gaseous GeHF2⁻, singlet, anion of: difluorogermyl radical
functional: ωB97X-D3(BJ)
r(Ge-H): 1.635 Å
germanium–fluorine distance (centre to ligand): 1.838 Å
F–Ge–F interatomic angle: 96 °
fluorine–germanium–hydrogen angle: 94 °

Pt in Fm-3m, freestanding 1.13 nm thick membrane with (111) surface orientation, made, 5 atomic layers
functional: PBEsol
remark: not checked against measurements
excess energy with respect to bulk at 0 K: 0.309 eV atom⁻¹
energy relative to bulk, normalised to the nominal surface area (T = 0 K): 1.86 J/m²

GaN, point defect Sb_{Ga}
functional: r2SCAN with HSE06 band edges
no-phonon line energy for hole trapping by the defect in charge state +1: 2.47 eV
relaxation energy for hole capture in charge state +1: 0.64 eV
average phonon energy ⟨ħω⟩ for hole trapping at a defect of charge +1: 75 meV
lower limit on the Huang–Rhys factor for hole capture by a center of charge +1: 8.6
classical hole capture barrier from the configuration coordinate diagram (initial charge +1): 1.29 eV
photoluminescence linewidth at 300 K for recombination of a valence-band hole with the defect in charge state +1: 0.55 eV

O atom in an interstitial site of the asymmetric 70° (10 -6 -4 1)/(8 -6 -2 -9) GB in hcp Ru, site ranked 56 of 137 from the most stable by a learned potential, 0.99 solute atoms per nm²
functional: PBEsol + Landauer transport
remark: the same calculation in r2SCAN missed its lab check on pure metals' clean boundaries
increase in resistance-area product over the clean boundary: 0.13 fΩ m²
ASR (area-specific resistance): 0.893 fΩ m²
1 − T̄ for electrons incident from the (10 -6 -4 1) grain (T̄ = mean transmission probability): 55.7 %
1 − T̄ for electrons incident from the (8 -6 -2 -9) grain (T̄ = mean transmission probability): 61.1 %
conductance per area from the Landauer formula: 0.6539 ×10¹⁵ S/m²

the aqueous cleavage of the Ge-H bond of GeH(GeH3)2-H (a cluster model of germanium) by NH2O⁻, 3 further explicit waters, etchant at 1 mol/L, direct path with no adduct
functional: r2SCAN-D4/SMD//B3LYP-D4
remark: this method missed its lab check
Gibbs free energy of the reactant complex relative to the separated reactants at 25 °C: 22.3 kJ mol⁻¹
Gibbs energy of activation Δ‡G from separated reactants (germanium–oxygen bond formation, germanium–hydrogen bond cleavage and 2 hydrogen transfers, T = 25 °C): 115.1 kJ mol⁻¹
relative Gibbs energy of the post-reaction complex (25 °C, separated reactants as zero): 25.1 kJ mol⁻¹

Si, v_{Si}-Te_{Si} associate, charge -1, spin 1/2, about Cs symmetry, nucleus: Si with 3 Si at 2.36 to 2.40 Å, with the most spin, mean of 2 alike
functional: PBEsol on HSE06 geometries
remark: the isotropic part lacks core polarization
isotropic hyperfine constant a(²⁹Si): -264 MHz
anisotropic part b of the silicon-29 hyperfine interaction (where A∥ = a + 2b): -17.0 MHz

zinc-blende GaAs in F-43m, F on As's site, charge +1, spin 1/2, about Cs symmetry, nucleus: As with 4 Ga at 2.45 to 2.48 Å, 2.48 Å from the atom with the most spin
functional: HSE06
remark: this charge is never the stable one; the isotropic part lacks core polarization; in a test radical the isotropic part was over 25% off the all-electron value
principal HFCC A(⁷⁵As), smallest in magnitude: 49.7 MHz
arsenic-75 hyperfine tensor eigenvalue with the middle absolute value: 53.7 MHz
⁷⁵As A-tensor principal value A3 (ordered by increasing magnitude): 85.2 MHz

splitting of surface-bound Al(CH₃CH(CH₂)CH₃)Br into adsorbed Al(CH₃CH(CH₂)CH₃) and one bromine adatom on an Al₃Ta(110) slab terminated by aluminum
functional: optB88-vdW//rev-vdW-DF2
remark: the same calculation in rev-vdW-DF2 missed its lab check; the top lies below the separated reactants or products
ETS − EIS, with the adsorbed reactant as initial state: 0.37 eV